We ran DFT (LDA) on HgCdSeTe in #25 (Pmm2 order with 67% unlike pairs) (remark: doubtful: it includes the strain energy of another functional's geometry) and found that its energy relative to the P-4m2 order is 3.280 meV/atom.
We ran DFT-HSE06 on Ti2RhNiAg2Al2 in #42 (remark: doubtful: it includes the strain energy of another functional's geometry) and found that its energy relative to the P-4m2 order is 49.01 meV/atom.
We ran WC on BAlPSb in #25 (remark: doubtful: it includes the strain energy of another functional's geometry) and found that its energy relative to the P-4m2 order is 11.72 meV/atom.